Calculated properties

Q: What does GFN1-xTB (tight binding) give for GaAl<sub>2</sub>PAs<sub>2</sub> in I-4m2?
A: The minimum optical phonon frequency ω<sub>min</sub> at the Γ point (imaginary modes negative) is 64.20 cm^-1.

Q: What does MACE-MPA-0 (machine-learned potential) give for Ba<sub>3</sub>BeN<sub>2</sub>O in P4/mmm?
A: The B<sub>0</sub> is 65 GPa.

Q: What does DFT-PBEsol give for calcium pyrovanadate in C2/m (remark: doubtful)?
A: The m<sub>h</sub>* (harmonic average over directions) is 3.854 m_e.

Q: What does hybrid DFT (HSE06) give for scandium oxysulfide in C2/c?
A: The theoretical energy gap is 3.8 eV.

Task: estimate the hybrid DFT (HSE06) result for ordered TaAs<sub>0.5</sub>P<sub>0.5</sub> in R3m.
Answer: DOS near E<sub>F</sub> (about ±0.2 eV) 0.455 states/eV per atom and ⟨v<sub>F</sub>⟩ 5.435 10⁵ m/s

Task: estimate the DFT-PBEsol result for Al<sub>8</sub>NP<sub>7</sub> in P-4m2.
Answer: C<sub>13</sub> 72.57 GPa, C<sub>33</sub> 134.2 GPa, C<sub>44</sub> 65.22 GPa, Poisson's ratio (Hill) 0.276, Vickers hardness (empirical model) 7.504 GPa and polycrystalline longitudinal sound velocity 8.076 km/s

Q: What does MACE-MPA-0 (machine-learned potential) give for ScPtPd<sub>2</sub> in P4/mmm?
A: The cell volume per atom is 16 A^3/atom.

Task: estimate the rVV10 result for ThSe<sub>2</sub>Cl<sub>2</sub> in C2/m.
Answer: minimum optical phonon frequency ω<sub>min</sub> at the Γ point (imaginary modes negative) 36.75 cm^-1